Simulation summary

ordered Hf0.5Zr0.5N in Fdd2 was studied in LAK, where its density of electronic states g(E) within roughly 0.4 eV on either side of the Fermi level equals 0.235 states/eV per atom.

Within DFT-PBE, VMoN2 in P3m1 (P3m1 ordering, 19% unlike pairs) is found to have a density of electronic states g(E) within roughly 0.4 eV on either side of the Fermi level of 0.388 states/eV per atom and an E_rel (reference: P3m1 ordering, 12% unlike pairs) of -8.439 meV/atom.

Within optB88-vdW, ordered Hf0.25Zr0.75Se2 in R-3m (P = 7.5 GPa) (remark: doubtful) is found to have a density of electronic states g(E) within roughly 0.4 eV on either side of the Fermi level of 0.444 states/eV per atom.

ZrTiN2 in C2/m was studied in DFT-PBEsol, where its density of electronic states g(E) within roughly 0.4 eV on either side of the Fermi level equals 0.392 states/eV per atom.

Within DFT-PBEsol, VOF (vanadium(III) oxyfluoride) in P21/c (-0.5% axial strain in the [001] direction) is found to have a density of electronic states g(E) within roughly 0.4 eV on either side of the Fermi level of 0.355 states/eV per atom, a spin polarization ratio near the Fermi energy of 99.54 %, a maximum site-projected spin moment of 1.906 μB, a strain energy of 0.217 meV/atom and a tension-positive uniaxial stress of -1.294 GPa.

Within DFT-r2SCAN, Co3N4 in Fd-3m is found to have a density of electronic states g(E) within roughly 0.4 eV on either side of the Fermi level of 0.686 states/eV per atom.

Within DFT-PBE, NbWO4 in Pmn21 (under biaxial strain of +1.2% in the (001) plane) is found to have a density of electronic states g(E) within roughly 0.4 eV on either side of the Fermi level of 0.446 states/eV per atom, a strain energy of 2.956 meV/atom and an avg. in-plane stress (+ = tension) of 3.538 GPa.

C14 TiMn2 (under biaxial strain of -2% in the (0001) plane) was studied in DFT-PBEsol, where its density of electronic states g(E) within roughly 0.4 eV on either side of the Fermi level equals 1.272 states/eV per atom.